Crystal, System, Theory, Atomic p spin population ρp (PAW sphere) [electrons]
monoclinic HfO2, "La–Sn defect pair (La(Hf)–Sn(Hf)), charge 0, spin 1/2, about C1 symmetry, nucleus: O with 1 Sn at 2.00 Å, 1 Hf at 2.09 Å, 1 O at 2.14 Å and 1 La at 2.41 Å, 2.14 Å from the atom with the most spin", DFT-HSE06, 0.323